Within DFT-r2SCAN, the (100) surface of Cr3Si-type Nb3Al (remark: on the Nb2Al side of (100), with the saddle 0.62 eV below the gas) is found to have an energy barrier for dissociating gaseous H2O on the surface (r²SCAN) of 0.00 eV.